Calculated properties

| formula | symmetry | case | functional | result |
|---|---|---|---|---|
| Ni2RuGa3 | P-3m1 | - | PBEsol | ΔHf -0.36 eV/atom |
| TaNi2 | I4/mmm | +2% uniaxial strain along [110] | PBEsol | average Poisson strain -0.439 % |